{"compound": "hydroxylated α-Al2O3(0001), with 15.3 bridging OH per nm²", "system": "F atom (in a molecule with no bond to the surface; bonded to C; one of 6 alike) of intact adsorbed hexafluoroacetylacetone (enol), coverage 0.73 per nm²", "method": "r2SCAN ΔSCF on r2SCAN+rVV10 geometries", "remark": "not checked against measurements; at best metastable, as a reacted form is lower; less sure, as electrons probably drifted into a level that the hole pulls down", "F 1s core-level shift vs. C-bonded F lying 1.34 Å from its non-hydrogen neighbour in gaseous Hhfac [eV]": -1.13, "final-state (screening) part of the F 1s shift (relative to F bonded to C in gaseous Hhfac, 1.34 Å from its heavy neighbour) [eV]": -0.83}
{"compound": "low-density a-InGaZnO4 model with ρ = 4.75 g·cm⁻³", "system": "Zn atom (neighbours O at 1.86, 1.88 and 2.02 Å; H at 1.65 Å; nearest metal Ga at 3.06 Å; 1.65 Å from the defect) at interstitial H (charge 0; as H on metal; nearest metals Zn at 1.6 Å, In at 2.1 Å, Zn at 3.2 Å, In at 3.5 Å and Ga at 3.6 Å)", "method": "r²SCAN", "remark": "a learned potential made the glass; the structure isn't a minimum in HSE06; this form is never the stable one in HSE06", "s contribution to the local spin moment in the PAW sphere [electrons]": -0.017, "p-orbital spin population in the atom's PAW sphere [electrons]": 0.011, "d spin density integrated over the atom's PAW sphere [electrons]": 0.106}
{"compound": "Ga DB (As_2O back-bonded) near Al2O3/GaAs(001) with Ga termination", "system": "0.8 Å into the GaAs from interface 1, the upper cation-terminated (001) face of GaAs against Al2O3, total charge +1, reaction: Ga-H → bare Ga + H in a nearby bond", "method": "r²SCAN", "remark": "one path at one site in one model; the bonds that change differ from those named; the products have a lower arrangement; not checked against measurements", "energy of the final state relative to the neutral passivated site alone and a hole at the valence edge of GaAs [eV]": 1.32}
{"compound": "α-quartz silicon dioxide", "system": "Cu(i), net spin 1 μB at charge 0 and 0 μB at charge -1, in a metastable form at charge -1", "method": "HISS + one-dimensional multiphonon theory with HSE06 coupling", "remark": "one charge is never the lowest (negative U); such values missed their lab check badly, and real capture can be far faster", "direct non-radiative multiphonon capture cross-section for electrons at room temperature, defect initially in charge state 0 [cm²]": 2.4e-14}